Calculations on SrGeN2 (space group P4/nmm) with AM05 yield an elastic stiffness coefficient c11 of 153.3 GPa, an elastic stiffness coefficient c12 of 170.9 GPa, an elastic stiffness coefficient c13 of 55.66 GPa, an elastic stiffness coefficient c33 of 194.9 GPa and an elastic stiffness coefficient c44 of 59.08 GPa.

Calculations on niobium diphosphide (space group I4/mmm) (in the unit cell of NbAs2) with DFT (PBEsol) yield an elastic Debye temperature θ_D of 455.4 K.